First-principles data

CaPtSn (Pnma), geometry optimized at the r²SCAN level, axis convention b < a < c by r2SCAN + Boltzmann transport with a constant mean free path (remark: not checked against measurements) => orbital contribution to the transverse MR ratio (3-axis avg., B·λ = 100 T·nm) 1.9 %, orbital contribution to the transverse MR ratio (3-axis avg., B·λ = 1000 T·nm) 39 %, orbital magnetoresistance with field parallel to current (average of three axes, B times mean free path = 100 T nm) 0.96 %, orbital magnetoresistance with field parallel to current (average of three axes, B times mean free path = 1000 T nm) 16 %